First-principles data

crystal & symmetry & case & theory & result \\
\hline
Mn3Fe7 & No. 156 & - & optB88-vdW & calculated band gap 0.00 eV \\
Ti2Co3Nb & No. 123 & - & DFT-PBEsol & density of states within about 0.2 eV of the Fermi level 0.871 states/eV per atom \\
potassium trichlorocuprate(I) & No. 139 & - & DFT (LDA) & hole mass (harmonic mean over directions) 2.820 m_e \\
NbFeF6 & No. 225 & in the ferromagnetic phase & DFT-PBEsol & bulk modulus 84 GPa \\